Computed values

At the r2SCAN+rVV10 level, trigonal Sn2CrInSe6 (space group P-31m, No. 162) shows a magnetic moment of 0.0 μ_B/atom.

At the r2SCAN+rVV10 level, trigonal V2ZrO6F2 (space group P-3m1, No. 164) shows a magnetic moment of 0.0 μ_B/atom.

According to r2SCAN+rVV10, Na2AuSb (space group R3m) has a magnetic moment of 0.0 μ_B/atom.

At the r2SCAN+rVV10 level, monoclinic rhenium ditelluride (space group P21/c, No. 14) shows a magnetic moment of 0.0 μ_B/atom.

At the r2SCAN+rVV10 level, tetragonal Pb2BaBrF5 (space group P4/mmm, No. 123) shows a magnetic moment of 0.0 μ_B/atom.

At the DFT (r2SCAN) level, orthorhombic RuNbB3 (space group Cmcm, No. 63) shows a magnetic moment of 0.0 μ_B/atom.

At the r2SCAN+rVV10 level, tetragonal AlPd5I2 (space group I4/mmm, No. 139) shows a magnetic moment of 0.0 μ_B/atom.

At the DFT (r2SCAN) level, Rh2Lu Laves phase shows a magnetic moment of 0.0 μ_B/atom.

According to r2SCAN+rVV10, ThAsPo2 (space group Cmcm) has a magnetic moment of 0.0 μ_B/atom.

At the hybrid DFT (HSE06) level, orthorhombic Zn2CaO3 (space group Cmc21, No. 36) shows a magnetic moment of 0.0 μ_B/atom.

At the r2SCAN+rVV10 level, rhombohedral MgBiI2 (space group R-3m, No. 166) shows a magnetic moment of 0.0 μ_B/atom.

According to DFT (r2SCAN), SrHg2Sn2 (space group C2/m) has a magnetic moment of 0.0 μ_B/atom.

At the r2SCAN+rVV10 level, triclinic CsAsCl6 (space group P1, No. 1) shows a magnetic moment of 0.0 μ_B/atom.

According to DFT (r2SCAN), Zr3Sn (space group I4/mmm) has a magnetic moment of 0.0 μ_B/atom.

At the r2SCANh level, trigonal SnLi2Cl6 (space group P-31m, No. 162) shows a magnetic moment of 0.0 μ_B/atom.

At the DFT (r2SCAN) level, monoclinic V3Sc2K3O12 (space group C2/c, No. 15) shows a magnetic moment of 0.0 μ_B/atom.